First-principles data

r2SCAN+D3(BJ) run on ZrPt₂S₂Se₄ (space group Cm, No. 8) finished: atomic volume = 21.8 A^3/atom
RPA@PBEsol run on intermetallic PdPt₂Al (space group P4/mmm, No. 123) (remark: doubtful: it includes the strain energy of another functional's geometry) finished: formation energy from the elements = -0.69 eV atom⁻¹